supported Ta_3 cluster on bare InP(110), lowest form found, including any reaction with the surface / rev-vdW-DF2 (remark: the same calculation in r2SCAN+rVV10 missed its lab check; may include a change of the surface itself; an atom lies within the surface; it reacts with the surface, and a lower structure may well be missing) / binding energy per atom relative to isolated adatoms (positive = bound) 1.58 eV / energy per atom relative to the bulk metal 0.67 eV / energy released per atom on forming the adsorbed cluster from free gas-phase atoms (positive if exothermic) 7.58 eV
4-atom Rh cluster on TiN(111), with a full layer of O in the places of the next N, and H on one O in three, lowest form found, unreacted with the surface / r²SCAN+rVV10 (remark: this method missed its lab check; rests on an intact structure that is metastable against reacting with the surface; an idealized termination) / binding energy per atom relative to isolated adatoms (positive = bound) 1.25 eV / detachment energy of one atom to an isolated adatom 2.25 eV / energy per atom relative to the bulk metal 2.78 eV / energy released per atom on forming the adsorbed cluster from free gas-phase atoms (positive if exothermic) 3.00 eV / energy cost of dividing into two surface-bound clusters with 2 and 2 atoms 3.27 eV